DFT results

* In5Ga2P6As (R3m): DFT-HSE06 computed lowest direct bandgap 0.949 eV
* TaCu2Al5 (I4/mmm): DFT-r2SCAN ρ 6.396 g/cm^3, average nearest-neighbour interatomic distance 2.598 Å, unit-cell parameter a 3.885 Å, unit-cell edge length c 15.24 Å, Cu-site bond length averaged over the 12 nearest neighbours 2.644 Å